Computed values

orthorhombic Pd4Au5 in #71 was studied in r²SCAN, where its small-sphere absorption in water over the 400–700 nm range equals 20 μm²/μm³ and its small-sphere absorption in water over the 700–1350 nm range equals 4.8 μm²/μm³.
Within r²SCAN, La2Ir4AuGe3 in P-4m2 is found to have a small-sphere absorption in water over the 400–700 nm range of 15 μm²/μm³ and a small-sphere absorption in water over the 700–1350 nm range of 4.6 μm²/μm³.
Within r²SCAN, tetragonal Sr2Pd3AgGe4 in #115 is found to have a small-sphere absorption in water over the 400–700 nm range of 39 μm²/μm³ and a small-sphere absorption in water over the 700–1350 nm range of 4.3 μm²/μm³.
Within r²SCAN, cubic Laves phase YPt2 is found to have a small-sphere absorption in water over the 400–700 nm range of 11 μm²/μm³ and a small-sphere absorption in water over the 700–1350 nm range of 5.1 μm²/μm³.
cubic Mn2CrGe in #216 was studied in r²SCAN, where its small-sphere absorption in water over the 400–700 nm range equals 13 μm²/μm³ and its small-sphere absorption in water over the 700–1350 nm range equals 5.9 μm²/μm³.
Ce2Ni7P4 in Pmn21 was studied in r²SCAN, where its small-sphere absorption in water over the 400–700 nm range equals 17 μm²/μm³ and its small-sphere absorption in water over the 700–1350 nm range equals 5.3 μm²/μm³.
Within r2SCAN+rVV10, monoclinic ordered Zr0.5Ti0.5Te2 in #12 is found to have a small-sphere absorption in water over the 400–700 nm range of 16 μm²/μm³ and a small-sphere absorption in water over the 700–1350 nm range of 5.9 μm²/μm³.
Y3Te2Se in I4/mmm was studied in r2SCAN+rVV10, where its small-sphere absorption in water over the 400–700 nm range equals 32 μm²/μm³ and its small-sphere absorption in water over the 700–1350 nm range equals 10 μm²/μm³.